{"compound": "cubic ZrTiMoCu", "space_group": "F-43m, no. 216", "system": "Cr incorporated on the Ti sublattice, substituted fraction x = 1/8", "method": "r2SCAN+rVV10", "mean density of states in a window of roughly ±0.4 eV centred on EF [states/eV per atom]": 0.734, "spin polarisation in the vicinity of the Fermi level [%]": 7.72, "max. atomic spin moment ms [μB]": 3.006}
{"compound": "monoclinic CaLaAl2Si2", "space_group": "C2/m, no. 12", "method": "HISS", "mean density of states in a window of roughly ±0.4 eV centred on EF [states/eV per atom]": 0.335}
{"compound": "tetragonal TiRhCu2", "space_group": "I4/mmm, no. 139", "system": "Hf incorporated on the Ti sublattice, substituted fraction x = 1/9", "method": "PBEsol", "mean density of states in a window of roughly ±0.4 eV centred on EF [states/eV per atom]": 0.400}
{"compound": "orthorhombic La2CoO4", "system": "S incorporated on the O sublattice (6-fold site), substituted fraction x = 1/16", "method": "vdW-DF2", "remark": "doubtful", "mean density of states in a window of roughly ±0.4 eV centred on EF [states/eV per atom]": 0.340, "spin polarisation in the vicinity of the Fermi level [%]": -57.32, "net spin magnetic moment per cell [μB]": 7}
{"compound": "rhombohedral Sr2NiGe", "space_group": "R3m, no. 160", "system": "neutral Sr vacancy defect (site 1 of 2), 28-atom simulation cell", "method": "optPBE-vdW", "mean density of states in a window of roughly ±0.4 eV centred on EF [states/eV per atom]": 0.873}
{"compound": "hexagonal Ba4Mg2RhCu", "space_group": "P-6m2, no. 187", "method": "HSE06", "mean density of states in a window of roughly ±0.4 eV centred on EF [states/eV per atom]": 0.698}
{"compound": "monoclinic NbNi2Te2Se", "space_group": "P21/m, no. 11", "method": "r2SCAN+D3(BJ)", "mean density of states in a window of roughly ±0.4 eV centred on EF [states/eV per atom]": 0.544}
{"compound": "Ti2RhC", "space_group": "R-3m", "system": "N substituting for C, 1 in 7", "method": "HSE12s", "mean density of states in a window of roughly ±0.4 eV centred on EF [states/eV per atom]": 0.445}
{"compound": "trigonal VMoC", "space_group": "P3m1, no. 156", "system": "neutral Mo vacancy defect, 27-atom simulation cell", "method": "HSE12s", "mean density of states in a window of roughly ±0.4 eV centred on EF [states/eV per atom]": 0.387}
{"compound": "orthorhombic Ru3CoNi2Al6", "space_group": "Amm2, no. 38", "system": "Ag incorporated on the Ru sublattice (next to 8 Al, 2 Co, 1 Ni and 3 Ru), substituted fraction x = 1/6", "method": "HSE06", "mean density of states in a window of roughly ±0.4 eV centred on EF [states/eV per atom]": 0.203}
{"compound": "SnGeTe3", "space_group": "P-31m", "system": "neutral Te-on-Sn antisite, 30-atom cell", "method": "HSE06", "mean density of states in a window of roughly ±0.4 eV centred on EF [states/eV per atom]": 0.229}
{"compound": "tetragonal Pd5AgSi", "space_group": "P4/mmm, no. 123", "system": "Cd incorporated on the Ag sublattice, substituted fraction x = 1/4", "method": "HISS", "mean density of states in a window of roughly ±0.4 eV centred on EF [states/eV per atom]": 0.238}